{"formula": "cubic TiNbMnRu", "sg": "F-43m", "case": "(110) surface, film 4.3 angstroms in thickness", "xc": "LDA", "net moment [μB/atom]": 0.48}
{"formula": "tetragonal CeRh2Ge2", "sg": "I4/mmm", "case": "(100) surface, film 4.1 angstroms in thickness", "xc": "HSE06", "remark": "doubtful", "net moment [μB/atom]": 0.19}
{"formula": "tetragonal SrVCoP2", "sg": "I-4m2", "case": "(100) surface, film 5.7 angstroms in thickness", "xc": "WC", "net moment [μB/atom]": 0.33}
{"formula": "monoclinic Mn2TiS4", "sg": "C2/m", "case": "(010) surface, film 4.9 angstroms in thickness", "xc": "HSE06", "remark": "doubtful: the result may owe much to the strain of another method's geometry", "net moment [μB/atom]": 1.14}